orthorhombic Sn2SbAs5 in Fmm2; DFT (r2SCAN) (remark: doubtful: the cell and its end members may not have kept one structure); energy of mixing from SnSb3 and SnAs3 in the Pmm2 structure -19.95 meV/atom